Calculated properties

| Formula | Space group | System | Functional | Remark | Result | observed |
|---|---|---|---|---|---|---|
| Cu2FeTiSe4 | I-42m, no. 121 | - | AM05 | - | DOS near E$_F$ (about ±0.4 eV) 0.604 states/eV per atom; maximum spin magnetic moment on a single atom 3.144 Bohr magnetons | - |
| ordered ZnS$_{0.6}$Se$_{0.4}$ | R3m, rhombohedral | - | PET-OMat-S (machine-learned potential) | - | ΔE$_f$ -0.76 eV per atom | - |
| α-GeTe | R3m | +1.5% biaxial strain in the (0001) plane | WC | without LO-TO splitting | top zone-centre optical mode 115 cm^-1 | unstrained GeTe (rhombohedral, R3m): highest zone-centre phonon 122 cm⁻¹ (A1 mode, Raman) |
| NiAl | C2/m, monoclinic | biaxial ε$_∥$ = -1%, (010) plane | LDA (VWN) | - | DOS near E$_F$ (about ±0.2 eV) 0.506 states/eV per atom | - |
| ordered Hf$_{0.5}$Zr$_{0.5}$Se$_3$ | - | 2D sheet | PBE | doubtful | electron affinity χ 4.93 eV | - |
| ScBa$_2$Cu$_3$O$_7$ | Pmmm, orthorhombic | under an applied pressure of 8 GPa | PET-OMat-S (machine-learned potential) | - | volume 12.4 A^3/atom | - |
| Ge2SSe | Pmn21 | +2.4% biaxial strain in the (010) plane, other dimensions held | rev-vdW-DF2 | - | ⟨d$_{NN}$⟩ 2.518 Å; shortest bond length from Se to its first coordination sphere 2.593 Å; longest Se bond length in the first coordination shell 2.606 Å | - |
| CrFeCuGa | P4mm | at 16 GPa | PBE | - | lattice constant a 2.843 Å; c-axis lattice parameter 5.818 Å; ρ 8.516 g/cc; ⟨d$_{NN}$⟩ 2.447 Å; shortest bond length from Ga to its first coordination sphere 2.433 Å; longest Ga bond length in the first coordination shell 2.843 Å | - |